Simulation summary

Formula; Symmetry; System; Theory; Remark; Result
Al2Sc; Fd-3m, #227; free-standing (110) nanofilm (thickness 1.16 nm), 9-atomic-layer slab, Al termination on both surfaces, 300 K, current ∥ [001]; PBEsol on rescaled r2SCAN geometries; not checked against measurements; "width-normalised Sharvin conductance GSh/W 5.49 G₀/nm; Sharvin conductance per unit cross section GSh/A 0.369 ×10¹⁵ S/m²; ballistic conductance per unit area relative to bulk 0.691; conductivity relative to bulk at the same constant relaxation time 0.419"
TaC (tantalum carbide); Fm-3m, #225; free-standing (110) nanofilm (thickness 0.63 nm), 4-monolayer film, J ∥ [001], 300 K; PBEsol on rescaled r2SCAN geometries; not checked against measurements; "width-normalised Sharvin conductance GSh/W 5.45 G₀/nm; Sharvin conductance per unit cross section GSh/A 0.673 ×10¹⁵ S/m²; ballistic conductance per unit area relative to bulk 0.707; conductivity relative to bulk at the same constant relaxation time 0.352"
Ni (nickel); Fm-3m, #225; free-standing (100) nanofilm (thickness 0.69 nm), 4-monolayer film, J ∥ [011], 300 K; r2SCAN on rescaled PBEsol geometries; not checked against measurements; "width-normalised Sharvin conductance GSh/W 14.2 G₀/nm; Sharvin conductance per unit cross section GSh/A 1.58 ×10¹⁵ S/m²; ballistic conductance per unit area relative to bulk 0.932; conductivity relative to bulk at the same constant relaxation time 0.918; relative contribution of the majority spin channel to the total ballistic conductance 35 %"
Ti (titanium); P63/mmc, #194; free-standing (10-10) nanofilm (thickness 0.51 nm), conduction along [1-210] at 300 K, 4 layers of atoms, each face ending in Ti and cut 0.85 Å above the layer beneath; RPBE on rescaled r2SCAN geometries; "not checked against measurements; a lower magnetic state may have been missed; functionals differ widely on its moments"; "width-normalised Sharvin conductance GSh/W 7.14 G₀/nm; Sharvin conductance per unit cross section GSh/A 1.08 ×10¹⁵ S/m²; ballistic conductance per unit area relative to bulk 1.74; conductivity relative to bulk at the same constant relaxation time 1.51; relative contribution of the majority spin channel to the total ballistic conductance 63 %"
Al3Sc (scandium trialuminide); Pm-3m, #221; free-standing (111) nanofilm (thickness 0.47 nm), 2-monolayer film, J ∥ [10-1], 300 K; PBEsol on rescaled r2SCAN geometries; not checked against measurements; ballistic conductance per unit width at E − EF = +0.2 eV 5.11 G₀/nm
CoSi2 (cobalt disilicide); Fm-3m, #225; free-standing (110) nanofilm (thickness 1.13 nm), 6-atomic-layer slab, ordered Cl adsorption on the top side at a coverage of 5 × 10¹⁴ atoms/cm², conduction along [001] at 300 K; RPBE on rescaled r2SCAN geometries; not checked against measurements; "width-normalised Sharvin conductance GSh/W 4.80 G₀/nm; Sharvin conductance per unit cross section GSh/A 0.326 ×10¹⁵ S/m²; ballistic conductance per unit area relative to bulk 0.414; conductivity relative to bulk at the same constant relaxation time 0.187; ballistic conductance ratio G/G_clean (same crystallographic direction) 0.888"
Pt2Al3; P-3m1, #164; free-standing (0001) nanofilm (thickness 1.04 nm), 10 atomic layers thick, terminated on each side by Al 0.97 Å above the next Pt plane before relaxation, current in the [11-20] direction at 300 K; DFT (r2SCAN); not checked against measurements; "ballistic conductance per unit width at E − EF = -0.2 eV 6.91 G₀/nm; ballistic conductance per unit width at E − EF = -0.1 eV 6.62 G₀/nm; ballistic conductance per unit width at E − EF = +0.1 eV 5.62 G₀/nm; ballistic conductance per unit width at E − EF = +0.2 eV 5.31 G₀/nm"
HfSi2 (hafnium disilicide); Cmcm, #63; free-standing (110) nanofilm (thickness 1.18 nm), [001] transport at 300 K, 20-atomic-layer slab with two Si-terminated surfaces, each cleaved 0.38 Å above the underlying Si layer; PBEsol + non-self-consistent spin-orbit coupling on rescaled r2SCAN geometries; not checked against measurements; "width-normalised Sharvin conductance GSh/W 4.40 G₀/nm; Sharvin conductance per unit cross section GSh/A 0.290 ×10¹⁵ S/m²; ballistic conductance per unit area relative to bulk 0.696; conductivity relative to bulk at the same constant relaxation time 0.374"
PtSi (platinum silicide); Pnma, #62; free-standing (100) nanofilm (thickness 1.68 nm), 24 atomic layers thick, terminated on each side by Si 0.96 Å above the next Pt plane before relaxation, current in the [001] direction at 300 K; DFT (r2SCAN); not checked against measurements; "width-normalised Sharvin conductance GSh/W 7.98 G₀/nm; Sharvin conductance per unit cross section GSh/A 0.367 ×10¹⁵ S/m²; ballistic conductance per unit area relative to bulk 0.939; conductivity relative to bulk at the same constant relaxation time 0.700"
Cu; Fm-3m; free-standing 1.14 nm thick (110) film, 9 atomic layers, with 5.5 N atoms/nm² adsorbed in an ordered layer on the top face, 300 K, current along [1-10]; PBEsol on rescaled r2SCAN geometries; not checked against measurements; "ballistic conductance per unit width at E − EF = -0.2 eV 8.07 G₀/nm; ballistic conductance per unit width at E − EF = -0.1 eV 8.94 G₀/nm; ballistic conductance per unit width at E − EF = +0.1 eV 8.68 G₀/nm; ballistic conductance per unit width at E − EF = +0.2 eV 8.01 G₀/nm"
OsSi; Pm-3m; free-standing 1.25 nm thick (110) film, 6 atomic layers, 300 K, current along [1-10]; RPBE on rescaled r2SCAN geometries; not checked against measurements; "width-normalised Sharvin conductance GSh/W 7.62 G₀/nm; Sharvin conductance per unit cross section GSh/A 0.469 ×10¹⁵ S/m²; ballistic conductance per unit area relative to bulk 0.975; conductivity relative to bulk at the same constant relaxation time 0.457"
Pt2Si (diplatinum silicide); I4/mmm, #139; free-standing (101) nanofilm (thickness 1.32 nm), 12 atomic layers thick, terminated on each side by Pt 0.82 Å above the next Si plane before relaxation, current in the [010] direction at 300 K; RPBE on rescaled r2SCAN geometries; not checked against measurements; "width-normalised Sharvin conductance GSh/W 7.14 G₀/nm; Sharvin conductance per unit cross section GSh/A 0.415 ×10¹⁵ S/m²; ballistic conductance per unit area relative to bulk 0.850; conductivity relative to bulk at the same constant relaxation time 0.620"
WC (tungsten carbide); P-6m2, #187; free-standing (0001) nanofilm (thickness 1.28 nm), 9-atomic-layer slab, W termination on both surfaces, ordered O overlayer adsorbed on the upper one at a coverage of 6.8 atoms/nm², 300 K, current ∥ [1-100]; PBEsol + non-self-consistent spin-orbit coupling on rescaled r2SCAN geometries; not checked against measurements; "width-normalised Sharvin conductance GSh/W 6.06 G₀/nm; Sharvin conductance per unit cross section GSh/A 0.369 ×10¹⁵ S/m²; ballistic conductance per unit area relative to bulk 1.24; conductivity relative to bulk at the same constant relaxation time 1.24; ballistic conductance ratio G/G_clean (same crystallographic direction) 0.860"
Al3Hf; I4/mmm, #139; free-standing (112) nanofilm (thickness 0.7 nm), D022 structure, 3 atomic planes, 300 K, transport direction [1-10]; PBEsol on rescaled r2SCAN geometries; not checked against measurements; "width-normalised Sharvin conductance GSh/W 4.82 G₀/nm; Sharvin conductance per unit cross section GSh/A 0.530 ×10¹⁵ S/m²; ballistic conductance per unit area relative to bulk 1.15; conductivity relative to bulk at the same constant relaxation time 0.531"
TaN (tantalum nitride); Fm-3m, #225; free-standing (100) nanofilm (thickness 1.32 nm), 6-monolayer film, J ∥ [011], 300 K; RPBE on rescaled r2SCAN geometries; not checked against measurements; "ballistic conductance per unit width at E − EF = -0.2 eV 21.5 G₀/nm; ballistic conductance per unit width at E − EF = -0.1 eV 21.3 G₀/nm; ballistic conductance per unit width at E − EF = +0.1 eV 20.4 G₀/nm; ballistic conductance per unit width at E − EF = +0.2 eV 20.2 G₀/nm"
ZrSi2; Cmcm; free-standing 0.48 nm thick (110) film, 8 atomic layers, both faces Si-terminated and cut 0.37 Å above the next Si layer, 300 K, current along [1-10]; PBEsol + non-self-consistent spin-orbit coupling on rescaled r2SCAN geometries; "not checked against measurements; partly reconstructed from the ideal cut"; "width-normalised Sharvin conductance GSh/W 1.76 G₀/nm; Sharvin conductance per unit cross section GSh/A 0.288 ×10¹⁵ S/m²; ballistic conductance per unit area relative to bulk 1.19; conductivity relative to bulk at the same constant relaxation time 1.15"